## ilmenite-type LiNbO3 [R-3], Sn substituting for Nb, 1 in 8
PBEsol results
total magnetization of the cell: 1 Bohr magnetons
max. atomic spin moment m_s: 0.185 Bohr magnetons

## Pt3FeV2(010) surface [No. 65], thickness t = 5.7 Å
r²SCAN+rVV10 results
remark: not the ground state
density of electronic states g(E) within roughly 0.2 eV on either side of the Fermi level: 0.897 states/eV per atom
spin polarisation of the electronic states near the Fermi level: 9.29 %
max. atomic spin moment m_s: 2.973 Bohr magnetons

## W2Ti2N3 [No. 139], point defect P_N (next to 4 Ti and 2 W), 1 out of 15
HSE06 results
substitution energy E_sub: 4.28 eV

## MnCaSb2(101) surface [No. 129], thickness t = 7.9 Å
PBEsol+SOC results
remark: not the ground state
magnetic moment per atom: 0.57 Bohr magnetons per atom

## Pt3RhLa2Si4 [No. 21], point defect Sc_La, 1 out of 6
r2SCAN results
density of electronic states g(E) within roughly 0.4 eV on either side of the Fermi level: 0.480 states/eV per atom

## Ga2In3As5 [No. 5]
r²SCAN+D3(BJ) results
V/N: 25.7 Å³/atom

## NaSrVF6 [P312], neutral Sr interstitial, 27-atom cell
r2SCAN results
maximum host-atom displacement Δr_max: 1.555 Å

## Rh3Ru3Ta2 [No. 6]
SOGGA results
density of electronic states g(E) within roughly 0.4 eV on either side of the Fermi level: 0.923 states/eV per atom
mixing energy relative to TaRh3 and TaRu3 in the P63/mmc structure: -0.934 meV atom⁻¹